DFT results

compound	functional	remark	result
amorphous As36Ga28S36	r2SCAN with HSE06's shift	a learned potential made the glass	index of refraction (n) for 1550 nm light 2.904
amorphous Ti₀.₅₁Ta₀.₄₉O₂.₂₄	r2SCAN	a learned potential made the glass	dielectric constant κ (static) 24.5
amorphous Ge₀.₃₉Se₀.₃₅As₀.₂₆	r2SCAN with HSE06's shift	a learned potential made the glass; this method failed a lab check: Tauc gap, between like materials	computed optical band gap (Tauc) 0.772 eV
amorphous Zr₀.₇₃Ti₀.₂₇Ox	r2SCAN	a learned potential made the glass	dielectric constant κ (static) 25.9
amorphous In70Sn25Si5 oxide	r2SCAN+rVV10	a learned potential made the glass	material density 6.575 g/cm³; Young's modulus of elasticity 109 GPa; mean coordination of the cations 5.64; average nearest-neighbor bond length 2.117 angstrom; energy of formation -1.85 eV per atom
amorphous Te₀.₅₈Se₀.₂₂Ge₀.₁Sb₀.₁	r2SCAN with HSE06's shift	a learned potential made the glass; this method failed a lab check: Tauc gap, between like materials	computed optical band gap (Tauc) 0.670 eV
amorphous aluminum silicon oxynitride (Al₀.₅₁Si₀.₄₉O₁.₁₆₃N₀.₃₈₈)	r2SCAN	a learned potential made the glass	dielectric constant κ (static) 7.06
amorphous Si83B17 oxynitride with 39% N	r2SCAN+rVV10	a learned potential made the glass	material density 2.522 g/cm³; Young's modulus of elasticity 124 GPa; mean coordination of the cations 3.82; average nearest-neighbor bond length 1.643 angstrom; energy of formation -2.06 eV per atom